First-principles data

According to LAK on r2SCAN geometries, a Zn atom (bonded to 4 O and 1 H; to 5 O without the defect; 2.11 Å from the defect) at an O vacancy holding one H (charge +1; as H on metal; the missing O was bonded to 2 Ga and 1 Zn; nearest metals Ga at 1.6 Å, Zn at 2.3 Å, Ga at 2.8 Å, Ga at 2.8 Å and Ga at 3.2 Å) in amorphous oxide of Ga and Zn in the atomic ratio 5:1 (remark: such values missed their lab check; a learned potential made the glass) has a C_Q(⁶⁷Zn) of -16.4 MHz.
At the DD-PBE0 on HSE06 geometries level, a defect pair of Ca replacing Ga and Si replacing Ga in beta-Ga2O3 (charge +1, spin 1/2, on the Ga site with 4 O at a mean 1.84 Å and the Ga site with 6 O at a mean 2.00 Å, about C1 symmetry, nucleus: Ga with 4 O at 1.83 to 1.87 Å, 4.28 Å from the atom with the most spin) (remark: the isotropic part lacks core polarization) shows a ⁶⁹Ga isotropic hyperfine coupling of -5.74 MHz and an anisotropic part (A∥ − a_iso)/2 of the ⁶⁹Ga hyperfine interaction of 1.32 MHz.
According to harmonic transition-state theory on RPBE//rev-vdW-DF2, MoCl4* → MoCl3* + Cl* on Mo(110) already carrying 7.1 × 10¹⁴ NH/cm² (1.12 nm² surface supercell) (remark: the layer rearranges into a higher form than its reference, and a lower one may exist; it may split as it lands; the layer has a lower arrangement that the search missed; the search may have missed a lower arrangement of the layer; may be too fast, as any rise to the separated fragments isn't counted) has a log₁₀ of the forward rate constant k_f (s⁻¹) at 200 °C of 9.6, a log₁₀ of the forward rate constant k_f (s⁻¹) at 300 °C of 10.2 and a log₁₀ of the forward rate constant k_f (s⁻¹) at 400 °C of 10.5.
At the PBEsol on r2SCAN+rVV10 geometries level, a ferroelectric o-phase (Pca21) Hf0.5Zr0.5O2 (001) layer between two grounded Ti-terminated TiN (111) contacts (ordered-alloy film 8 cation planes thick, rock-salt TiN strained to match it, abrupt single-domain model, polarization from the cubic fluorite reference, top interface with W taking the metal sites of the electrode's first plane, P pointing away from the top interface) (remark: not checked against measurements; the film became distorted at an interface) shows an out-of-plane electric field E_z inside the film (negative if antiparallel to P) of -4.7 MV/cm.
According to HSE06 ΔSCF on r2SCAN geometries, a Ga atom (neighbours O at 1.80, 1.83 and 1.90 Å; H at 1.69 Å; nearest metal Zn at 2.87 Å; 1.6 Å from the defect) at an O vacancy holding one H (charge +1; as H on metal; the missing O was bonded to 2 In, 1 Ga and 1 Zn; nearest metals Ga at 1.6 Å, Zn at 2.1 Å, In at 2.4 Å, In at 2.5 Å and Ga at 3.2 Å) in amorphous In-Ga-Zn oxide (In:Ga:Zn = 4:1:1) (remark: not checked against measurements; a learned potential made the glass; without the cell's charged background, about 0.2 eV higher per unit of positive charge) has a core-electron binding energy shift ΔCEBE of Ga 2p from the Ga mean in the defect-free film of 0.05 eV.
At the r²SCAN level, one Br atom captured by the Ni monovacancy in Ni2Si (No. 62) (lowest-energy Ni site, Br with 9 Ni + 1 Si neighbours, plus an Si_Ni antisite made by relocating one Si from its own site) shows a closest Br-Ni contact of 2.25 Å, a closest Br-Si contact of 2.93 Å and a Br–vacancy distance (vacancy on the nearest ideal Si site) of 0.22 Å.
According to PBEsol on r2SCAN geometries, interstitial Sb in amorphous TiSi (optimized from starting points in the largest free-volume pockets, avg. over sites) (remark: the same calculation in r2SCAN missed its lab check; a learned potential made the glass; single hops understate the barrier to diffusion) has a lowest single-hop migration barrier of 1.73 eV and a solution energy at the transition state of the lowest-barrier hop (bulk Sb reference) of 2.74 eV.
At the PBEsol level, randomly placed Sb atoms on Si sites in TiSi2 (Fddd) (11.9 per 100 lattice sites, or 18% of the Si sites) shows an RMS atomic displacement from lattice sites of 0.12 Å and a largest eigenvalue of the strain tensor relative to the volume-matched perfect crystal, in any cell, accurate to within 2 points of 0.5 %.
According to ωB97X-D3(BJ), the bimolecular oxidative-addition reaction between CuCl(g) and GeH4(g) producing CuH(GeH3)Cl(g) (remark: a species has a lower, rearranged form; a species is a high-lying triplet, not what would really form) has a Hirshfeld charge on Cu in the product of 0.38 e.
At the r2SCAN+rVV10 level, the reaction NH3(g) → NH2* + H* (dissociative adsorption; NH2 goes to the Ga atom and H to the N atom) at two bonded surface atoms (bare Ga and bare N) on clean GaN(10-10) with its in-plane lattice constants changed by +1.5% (surface cell area 1.35 nm²) shows a Bader charge on the reacting Ga atom in the transition state of 1.68 e and a Bader charge on the reacting H atom in the transition state of 0.49 e.
At the r²SCAN level, an O atom (bonded to 2 Ga and 1 Zn; 2.46 Å from the defect) at an O vacancy with one H 3.9 Å away (charge -1; as H on metal; the missing O was bonded to 1 Ga and 3 Zn; the metals nearest to the vacant site are Zn at 1.5 Å, Zn at 1.6 Å, Zn at 1.8 Å, Zn at 2.0 Å and Zn at 3.3 Å) in amorphous Ga-Zn oxide (Ga:Zn = 1:2) (remark: such values missed their lab check; a learned potential made the glass; metals trap two of the electrons, and in HSE06 such forms are almost never as stable as charge +1) shows a ¹⁷O quadrupole coupling constant (C_Q) of -4.56 MHz and an asymmetry η_Q of the quadrupole coupling tensor of 0.84.
At the r2SCAN+rVV10 level, rock-salt MgO with 1 Nb for Mg and 3 Li for Mg in 16 formula units (lowest arrangement found, stress-free, space group Fmm2, pseudocubic axes a ≤ b ≤ c) (remark: not checked against measurements; includes local shifts around the defects) shows a mean Mg polar displacement along the a axis of 0.000 Å, an average polar displacement of Mg along b of 0.006 Å, an avg. Mg polar shift ∥ c of 0.006 Å and an ionic contribution to the polarization based on formal charges of 1.2 μC cm⁻².
At the r2SCAN with HSE06 band edges level, a Pt interstitial defect in hafnon (HfSiO4) (remark: a lower state may be missing; spin-orbit coupling matters here, and is left out; less sure for a partly filled d or f shell; a charge may not be stable; the host's gap may be too narrow) shows a (+2/+1) thermodynamic transition level above the valence band edge of 2.85 eV, a (+2/+1) thermodynamic transition level below the conduction band edge of 4.40 eV, a (+1/0) thermodynamic transition level above the valence band edge of 2.95 eV and a donor ionization energy (+1/0) of 4.30 eV.
According to r2SCAN+rVV10, an N atom (bonded to O of the surface) of reacted NF3 (split into FNO (with O from the slab, with no bond to the surface) and 2 × F (on Hf)) on hydroxylated m-HfO2(-111) surface with terminal OH, bridging OH and H2O coverages of 2.3, 2.3 and 2.3 nm⁻² (adsorbed at an areal density of 0.76/nm²) (remark: other products may be lower) has a bond length between adsorbate N and surface O of 1.10 Å and a vertical distance above the highest heavy atom of the adsorbate-free surface of 0.8 Å.
At the r2SCAN-D4//ωB97X-D3(BJ) level, the gas-phase protolysis PtH(MeCp)(CH3)2 + H2 → PtH2(MeCp)(CH3) + CH4 (remark: the same calculation in ωB97M-V missed its lab check on activation energies; part of the path wasn't followed, so the barrier may be higher) shows an enthalpic barrier at 298 K from infinitely separated reactants along the singlet reaction path of 159.2 kJ mol⁻¹.
At the rev-vdW-DF2 level, the reaction Ni(iPr-dad)* → Ni(CH3CH(CH2)NCHCHNCH(CH3)CH3)* + H* on Al-terminated NiAl(100) (iPr-dad: 1,4-diisopropyl-1,4-diazabutadiene) shows a stretched C-H bond length in the TS geometry (bond breaking) of 1.52 Å, a magnitude of the imaginary frequency at the transition state in the rigid-slab approximation of 1363 cm-1, a Bader charge on the adsorbate in the transition state (net) of -3.08 e and a ZPE correction to the forward barrier of -0.19 eV.
According to r2SCAN+rVV10, the reaction O-H* + Zr(NEtMe)4 → O-Zr(NEtMe)3* + HNEtMe (first ligand exchange) on a-InGaZnO4 (6.9 OH/nm²) (1.16 nm² surface cell) (remark: this method missed its lab check on barriers; no saddle was found; one patch of a glass that a learned potential made; the barrier from the intact adsorbed state is unknown; the path is probably at a poor site) has a forward barrier relative to the initial state of the path of 0.00 eV and an overall ΔE‡ including the desorption step (greatest rise from any state to any that follows it) of 0.21 eV.
According to HSE06 on r2SCAN geometries, GaP (F-43m) with Si on 6.25% of the Ga sites (1.5×10²¹ cm⁻³) (periodic array of neutral dopants, at the undoped r2SCAN lattice, no spin-orbit coupling) (remark: this method missed its lab check; the sampled k-points may miss some valleys) has an optical effective mass of the undoped host with the same number of electrons added in a jellium background of 0.405 m₀ and an unscreened ω_p of the jellium-compensated pristine host at equal electron concentration of 2.29 eV.
According to optB86b-vdW on r2SCAN geometries, vacancy-mediated migration of Y in Ti2AlC (No. 194) (replacing aluminum, with an aluminum-site vacancy as its partner) (remark: the same calculation in r2SCAN missed its lab check; diffusion in real samples may be far faster) has a Q with thermal equilibrium vacancies (relative to bulk Al) of 3.83 eV.
According to BEEF-vdW on rev-vdW-DF2 geometries, an ordered monolayer of the carboxylic acid C13H23F3O2 (R-COOH → RCOO* + H*, R = 12,12,12-trifluorododecyl, H* on a surface anion) on clean rutile TiO2 (110) surface (areal density 2.61 nm⁻², 1-molecule supercell) (remark: this kind of calculation missed its lab check; sensitive to the slab's thickness; such changes were mostly too negative) has a coating-induced vacuum level shift without band bending of -0.25 eV.
At the PBEsol ΔSCF on r2SCAN+rVV10 geometries level, a surface Ta atom (bonded to 5 N, and to Cl and W of the adsorbate; 0.4 Å below the adsorbate-free surface's top heavy atom; one of 2 alike) beside intact adsorbed WCl5 on distorted, bare (100) slab of cubic TaN (adsorbed at an areal density of 0.65/nm²) (remark: its lab check passed, but had no case like this; the thin slab distorts; the surface is metastable, as it has a lower form; the slab is probably too thin, so it may be 0.4 eV off) shows a ΔBE(Ta 4f7/2) vs. the substrate peak of -0.03 eV.
At the rev-vdW-DF2 level, SiH3N(CH3)2* on acac-precovered CoSi(100) (mixed Co–Si termination, 2.6 acac ligands/nm²) (1.56 nm² cell, acac: acetylacetonate) (remark: it may split as it lands) shows a Bader charge on the adsorbate (net) of 0.00 e, a work function shift upon adsorption of 0.04 eV and a maximum harmonic vibrational wavenumber of the adsorbate of 3007 cm-1.
According to LAK on r2SCAN geometries, Be-substituted InAlP2 (P-4m2, 12.5% of the Al sublattice, dopant concentration 1.4×10²¹ cm⁻³) (ordered alloy, periodic dopants in charge state q = 0, undoped lattice parameters from r2SCAN, w/o SOC) (remark: not checked against measurements) has an impurity scattering potential for holes (rms matrix element times cell volume) at q = 0.78 Å⁻¹ and 0.21 eV from the valence band edge of 32 eV Å³.
At the r2SCAN+rVV10 level, the reaction Si-C + CH3OH → Si-OCH3 + H-C of one molecule with one Si-C bond in amorphous SiBCN network in which 8% of the atoms are hydrogen (simulation cell Si28B24N54C8H10) (one representative site, d(Si–C) = 1.9 Å, attacked Si bound to 3 N + 1 C, leaving C to 2 B + 2 Si, ∠Si–C–X = 99°, 107°, 119°) (remark: barely checked against measurements; the glass is a bond-switching model; other bonds change too; this glass's gap and easiest reactions may be those of defects; probably about 0.2 eV too low, to judge by coupled cluster on molecules; the highest of 2 saddles; includes the molecule's move from another atom, where it may react more easily) shows an E_a (from the molecule's lowest state next to the bond) of 7.19 eV.